1. YLiO2 (#194): CAM-B3LYP calculated band gap 8.02 eV
2. TiN2O6F2 (#164): GW (G0W0 from r2SCAN) calculated band gap 3.11 eV
3. CsGeBiCl6 (#149), constrained to the CsGeBiBr6 lattice: HSE06 calculated band gap 3.86 eV
4. Ca2VO4 (#139): PBEsol+SOC calculated band gap 0.00 eV